Simulation summary

When the gas-phase dissociative ionization e⁻ + ZnCl2(NCMe) → ZnCl2⁺ + MeCN + 2 e⁻ (NCMe: acetonitrile) is calculated with CCSD(T)//ωB97X-D3(BJ) (remark: not checked against measurements), the thermodynamic threshold energy at 0 K is 12.41 eV.
We ran HSE06 ΔSCF on r2SCAN geometries on an O atom (neighbours Zn at 1.97 Å (which has 4 O), Zn at 2.08 Å (5 O), In at 2.17 Å (6 O), Zn at 2.37 Å (4 O); 2.57 Å from the defect) at interstitial H (charge -1; as H on metal; nearest metals Zn at 1.6 Å, In at 1.8 Å, Zn at 2.3 Å, Zn at 3.3 Å and In at 3.4 Å) in amorphous In-Zn-O with In:Zn = 1:2 (remark: not checked against measurements; a learned potential made the glass; usually not the lowest form at this charge; without the cell's charged background, about 0.2 eV higher per unit of positive charge) and found that its O 1s chemical shift in binding energy, referenced to the average of all O sites in the defect-free film is -0.71 eV.
When the protonolysis reaction Ir(OH)3F3(g) + H2O(g) → Ir(OH)4F2(g) + HF(g) is calculated with r2SCAN-D4//ωB97X-D3(BJ) (remark: the same calculation in ωB97M-V missed its lab check on transition metals' reaction enthalpies; strong spin-orbit coupling is left out), the ΔH of reaction at 298 K is 4.9 kJ mol⁻¹.
When polar orthorhombic (Pca21) ZrO2 with Y on 6.25% of the cation sites and Mo on 3.12% of the cation sites (stress-free, one quasi-random Zr29Y2MoO64 cell, single domain, axis 1 the long one and 3 along the polarization as counted from fluorite) is calculated with LDA (remark: not checked against measurements), the elastic stiffness constant C44 is 84 GPa, the elastic stiffness constant C55 is 88 GPa and the elastic stiffness constant C66 is 124 GPa.
We ran r2SCAN ΔSCF on an O atom (neighbours Ga at 1.82 Å (which has 4 O), Zn at 1.98 Å (4 O), In at 2.06 Å (4 O)) in amorphous phase of In-Ga-Zn-O with 1:3:6 cation stoichiometry (no defects, quench #7) (remark: not checked against measurements; a learned potential made the glass) and found that its O 1s chemical shift in binding energy, referenced to the average of all O sites in the defect-free film is 0.21 eV.
We ran HSE06 on r2SCAN geometries on an O atom (bonded to 4 In; 3.43 Å from the defect) at interstitial H (charge +1; as a hydroxyl; nearest metals Zn at 2.5 Å, In at 2.8 Å, In at 2.9 Å, In at 2.9 Å and In at 3.0 Å) in amorphous In-Ga-Zn oxide (In:Ga:Zn = 10:1:1) (remark: such values missed their lab check; a learned potential made the glass) and found that its ¹⁷O quadrupole coupling constant (C_Q) is -3.28 MHz.
When a Hf atom (in a molecule with no bond to the surface; bonded to O and 11 C) of intact adsorbed Hf(MeCp)2Me(OMe) on (0001) face of beta-Si3N4 bearing 6.0 NH2 and 6.0 NH species per square nanometre (at a coverage of 0.67/nm²) is calculated with r2SCAN on r2SCAN+rVV10 geometries, the ground-state Bader charge of Hf is 2.21 e, the Bader charge of Hf with the core hole (hole charge included) is 2.13 e and the Bader electrons gained by the adsorbate upon core-hole creation (overestimates the charge transfer) is 0.06.
We ran harmonic transition-state theory on RPBE//rev-vdW-DF2 on the reaction Ni(CH2CHCH2)(Cp)* → Ni(CH2CHCH2)* + (Cp)* on Si-terminated NiSi2(111) precovered with 5.2 CH3 per nm² (slab cell with a surface area of 1.15 nm²) (remark: DFT didn't follow the whole path; may be too fast, as any rise to the separated fragments isn't counted) and found that its log₁₀ of the reaction probability per gas-surface collision at 300 °C, without blocking by the layer is -21.9.
When the aqueous oxidation of the Si-Si bond of SiH(SiH3)(OH)-SiH3 (a cluster model of silicon) by H2O2 with HCl (3 further explicit waters, etchant at 1 mol/L, its parts already together, multistep oxidation) is calculated with LC-ωPBE-D3(BJ)/SMD//B3LYP-D4 (remark: this method missed its lab check; the change with temperature is unreliable), the log10 of the Eyring rate constant per bond (s⁻¹) at 80 °C and 1 M preassociated etchant is -5.7.
We ran r2SCAN on beryllium on the aluminum site complexed with oxygen on the arsenic site (BeAl–OAs) in AlAs (net charge 0 e) and found that its avg. Bader charge (3 Al sites, 2.8 Å from defect center) is 2.09 e, its avg. Bader charge (3 As sites, 3.0 Å from defect center) is -2.04 e, its avg. Bader charge (4 As sites, 4.0 Å from defect center) is -1.96 e, its avg. Bader charge (3 As sites, 5.1 Å from defect center) is -1.99 e and its avg. Bader charge (3 Al sites, 5.1 Å from defect center) is 1.98 e.
When a C atom (bonded to 3 H and N; one of 6 alike) of intact adsorbed SiH(NMe2)3 on fluorinated monoclinic HfO2(-111), with 18.3 F per nm² (coverage 0.76 per nm²) is calculated with r2SCAN ΔSCF on r2SCAN+rVV10 geometries (remark: its lab check passed, but had no case like this; the surface is metastable, as it has a lower form; a bond of the surface opens), the C 1s core ionization energy (relative to the vacuum level of the surface with no adsorbate, calibrated using one experimental peak) is 293.08 eV.
When a H monomer on bare GaN(10-10) is calculated with transition-state theory on rev-vdW-DF2 with r2SCAN+rVV10's prefactor (remark: the same calculation in r2SCAN+rVV10 missed its lab check on barriers; the saddle lies beneath the surface), the adatom hop rate per path along the second-easiest diffusion direction at 25 °C is 4.4e-22 s⁻¹, the adatom hop rate per path along the second-easiest diffusion direction at 100 °C is 3.9e-15 s⁻¹, the adatom hop rate per path along the second-easiest diffusion direction at 250 °C is 3.3e-07 s⁻¹ and the adatom hop rate per path along the second-easiest diffusion direction at 400 °C is 0.0085 s⁻¹.
When an ordered monolayer of the alcohol C4H10O (R-OH → RO* + H*, R = butyl, H* on a surface anion) on bare tetragonal SrTiO3(001), SrO-ended (3.3 molecules per nm², 1 per cell) is calculated with BEEF-vdW on rev-vdW-DF2 geometries (remark: not checked against measurements), the energy change per molecule on reaction of the gas with the uncoated surface (negative if energy is released) is -1.29 eV.
We ran transition-state theory with Eckart tunneling on PW6B95-D3(BJ)//ωB97X-D3(BJ) on the gas-phase protolysis InCp + PH3 → In(PH2) + CpH (remark: the same calculation in ωB97M-V missed its lab check on rates) and found that its log10 of the high-pressure-limit rate constant (cm³ molecule⁻¹ s⁻¹) at 100 °C is -31.0, its log10 of the high-pressure-limit rate constant (cm³ molecule⁻¹ s⁻¹) at 200 °C is -27.2, its log10 of the high-pressure-limit rate constant (cm³ molecule⁻¹ s⁻¹) at 300 °C is -24.7 and its log10 of the high-pressure-limit rate constant (cm³ molecule⁻¹ s⁻¹) at 400 °C is -22.9.
When the Cl-for-O substitution in amorphous In-Ga oxide with 3 In to every 1 Ga is calculated with HSE06 (relaxed in HSE06) (remark: a learned potential made the glass; not checked against measurements; a lower hop is often missed; one hop doesn't show how mobile it is), the σ(Ea) over sites, lowest single hop of Cl, q = +1 is 0.49 eV.
When the reaction CH3CNC(CH2)CH2* → CH2C(CH2)NCCH2* + H* on Co/Si-terminated CoSi2(110) is calculated with rev-vdW-DF2, the C-H bond length in the transition state (breaking bond) is 1.54 Å, the abs(ν_imag) at the TS, rigid slab is 814 1/cm, the q_ads(TS), net Bader charge is -2.21 e and the zero-point vibrational energy correction to the forward reaction barrier is -0.09 eV.
We ran LAK on r2SCAN geometries on an In atom (neighbours O at 2.08, 2.19, 2.22, 2.23, 2.25 and 2.61 Å; nearest metal Ga at 3.09 Å; 3.42 Å from the defect) at an O vacancy with one H 2.7 Å away (charge 0; as H on metal; the missing O was bonded to 2 In and 2 Ga; the metals nearest to the vacant site are In at 1.9 Å, Ga at 2.1 Å, In at 2.2 Å, Ga at 2.5 Å and Ga at 3.6 Å) in amorphous In-Ga-O with In:Ga = 2:1 (remark: a learned potential made the glass; this form is never the stable one in HSE06) and found that its integrated s spin density within the atom's PAW sphere is 0.002 electrons, its p-electron spin moment of the atom within its PAW sphere is 0.002 electrons and its d contribution to the atomic spin moment inside the PAW sphere is 0.000 electrons.
When the transformation of SiF3(SiH(SiH3)2) into SiF4 and SiH2(SiH3)2 by reaction with HF under aqueous conditions (in pure water, 1 M undissociated molecules, continuum solvation only) is calculated with r2SCAN-D4/SMD//B3LYP-D4 (remark: checked against only a few measurements; the continuum hydrates HF too weakly), the change in Gibbs energy on reaction at 25 °C is -124.6 kJ mol⁻¹.
We ran r2SCAN on r2SCAN+rVV10 geometries on an O atom (bonded to H and C, and to Al of the surface) of intact adsorbed acetylacetone (enol) on bare amorphous Al2O3 (coverage 0.90 per nm²) (remark: one small patch, and a learned potential made the glass; at best metastable, as a reacted form is lower) and found that its ground-state Bader charge of O is -1.22 e, its Bader charge of O with the core hole (hole charge included) is -0.95 e and its Bader electrons gained by the adsorbate upon core-hole creation (overestimates the charge transfer) is 0.15.
We ran PBE0-D3(BJ)//ωB97X-D3(BJ) on the product complex of the gas-phase ligand exchange Ta((CH3)3CN)(N(CH3)2)3 + SiH2Cl2 → Ta((CH3)3CN)(N(CH3)2)2Cl + SiH2ClN(CH3)2 (calculated as a singlet) (remark: not checked against measurements) and found that its enthalpy relative to the separated reactants at 298 K is -136.8 kJ mol⁻¹.
When cation-codoped polar orthorhombic ZrO2 containing Ge (3.12% of cation sites) and Sn (3.12% of cation sites) (unstressed, disorder represented by a single Zr30GeSnO64 quasirandom cell) is calculated with r2SCAN+rVV10, the effective coordination of Ge atoms is 5.5, the d_mean(Ge), bond length is 1.922 Å, the effective coordination of Zr atoms is 6.6, the d_mean(Zr), bond length is 2.141 Å, the effective coordination of Sn atoms is 6.2 and the d_mean(Sn), bond length is 2.099 Å.
When Pd on Al's site in AuAl2 (space group Fm-3m) is calculated with r2SCAN, the partial charge on palladium from Bader analysis is -0.45 e, the magnetic moment on the Pd atom is 0 μB, the trace of the relaxation volume tensor is 1.4 Å^3, the d_min(Pd-Au) is 2.73 Å and the d_min(Pd-Al) is 2.92 Å.
We ran RPBE//r2SCAN+rVV10 on the reaction O-SiH2(NEt2)* + OH → O-SiH2(NEtCHMe)* + H2O (hydrogen abstraction by a radical; following O-H* + SiH2(NEt2)2 → O-SiH2(NEt2)* + HNEt2; the grafted Si is bonded to one O of the surface) on (101) face of α-cristobalite (SiO2) bearing 4.9 single silanols (≡Si–OH) per square nanometre (A_cell = 1.63 nm²) (remark: not checked against measurements) and found that its ΔE_rxn (separated reactants → separated products) is -1.21 eV, its ΔE_rxn from separated reactants to products still adsorbed on the surface is -1.27 eV and its ΔE for desorption of the volatile product is 0.06 eV.
When the band of the C-C stretch of CH bonded to two C and Pt (mixed with the bend of CH bonded to two C and Pt; the 2nd highest in wavenumber of 4 such; one mode per cell) at the reacting site after the step Pt(MeCp)Me3 → C9H15Pt* + H* (Pt(MeCp)Me3 dissociates at a C-H bond of the ring's methyl) on O/Ru(0001) at θ = 1/4 ML, hcp hollow sites, (2×2) (1.0 nm² per periodic cell) is calculated with rev-vdW-DF2 (remark: such values missed their lab check in r2SCAN+rVV10; the product may have lower forms), the ω_harm is 1345 1/cm.
We ran DD-PBE0 on HSE06 geometries on lead on the zinc site (PbZn) in ZnO (charge +1, spin 1/2, about C3v symmetry, nucleus: Zn with 4 O at 1.96 to 2.02 Å, 5.19 Å from the atom with the most spin) and found that its quadrupole coupling constant of ⁶⁷Zn is 7.89 MHz and its integrated spin magnetization in the atom's Voronoi volume is 0.001 electrons.
When an O atom (neighbours Zn at 1.92 Å (which has 3 O), In at 2.14 Å (6 O), In at 2.16 Å (4 O), Zn at 2.16 Å (4 O); 2.55 Å from the defect) at an O vacancy with one H 2.6 Å away (charge 0; as H on metal; the missing O was bonded to 3 In and 1 Zn; the metals nearest to the vacant site are In at 1.8 Å, Zn at 1.9 Å, In at 2.2 Å, In at 2.7 Å and In at 3.4 Å) in amorphous In-Zn-O with In:Zn = 2:1 is calculated with r2SCAN (remark: not checked against measurements; a learned potential made the glass; the structure isn't a minimum in HSE06; it may ionize in a larger cell; this form is never the stable one in HSE06), the ¹⁷O Fermi contact term is -36.2 MHz, the principal ¹⁷O HFCC (smallest in magnitude) is -27.1 MHz, the oxygen-17 principal hyperfine parameter A of intermediate magnitude is -27.6 MHz and the oxygen-17 principal hyperfine parameter A of largest magnitude is -53.9 MHz.
We ran PBEsol on Hf0.75Zr0.25O2 in the tetragonal P42/nmc phase with 6.25% germanium substitution on the cation sublattice (unstressed, disorder represented by a single Hf23Zr7Ge2O64 quasirandom cell) (remark: not checked against measurements; the tetragonal cell is distorted, and is tetragonal only on average; the cell is held, and may deform if free) and found that its orientationally averaged ε∞ is 5.20.
We ran HSE06-D3(BJ) on r2SCAN+rVV10 geometries on a bilayer of GaSe-type Ga2SeTe (Se-Ga-Ga-Te from the bottom) on ZrSe2 in AbC BccB stacking (bottom-up stacking notation, uppercase anions, strained into a commensurate 1×1 cell) (remark: not checked against measurements; sensitive to the layer spacing, which this method didn't relax) and found that its energy relative to AbC AbbA stacking is 30.48 meV per unit cell.
When the gas-phase dissociation CoEt(CO)4 → CoEt(CO)3 + CO is calculated with r2SCAN-D4//ωB97X-D3(BJ) (remark: not checked against measurements), the bond dissociation energy (BDE) at 0 K is 1.16 eV.
When phosphorus on the silicon site complexed with titanium on the silicon site (PSi–TiSi) in 4H-SiC (4H polytype, charge +1, on the Si site with 4 C at 1.88 to 1.89 Å, atom: C with 1 P at 1.78 Å, 2 Si at 1.90 Å and 1 Ti at 2.05 Å, 1.8 Å from the defect) is calculated with PBEsol ΔSCF on r2SCAN geometries (remark: such values missed their lab check), the C 1s BE shift referenced to the same crystallographic site in the pristine host is 0.56 eV and the C 1s core-level binding energy shift relative to the average over C sites in the perfect crystal is 0.53 eV.
We ran ωB97M-V//ωB97X-D3(BJ) on the gas-phase dissociative ionization e⁻ + Te(OH)(OtBu) → Te(OtBu)⁺ + OH + 2 e⁻ (remark: not checked against measurements) and found that its thermodynamic threshold energy at 0 K is 10.79 eV.
We ran PBEsol on Zn diffusion along the Σ5 (001) twist grain boundary in fcc Cu (remark: the same calculation in r2SCAN missed its lab check) and found that its Ea along [310], with any defect formation energy included is 0.95 eV, its Ea along [-130], with any defect formation energy included is 0.94 eV, its change in diffusion activation energy from bulk to boundary (direction of lowest activation energy) is -1.07 eV and its effective boundary activation energy with segregation, Qgb + E_seg, minus the bulk activation energy (lowest-Q direction) is -1.20 eV.